First-principles data

When the band of the symmetric C-H stretch of CH2 bonded to C and Si (one mode per cell) at the reacting site before the step O-H* + O-Si(nPr)Cl2* → (O)2Si(nPr)Cl* + HCl (earlier: Si(nPr)Cl3 binds at O-H and loses Cl as HCl) on amorphous SiO2 surface model (OH coverage = 4.1 nm⁻²) (1.5 nm² cell) is calculated with r2SCAN+rVV10 (remark: not checked against measurements; one small patch, and a learned potential made the glass), the IR intensity per cell with the field normal to the surface is 0.0 km/mol.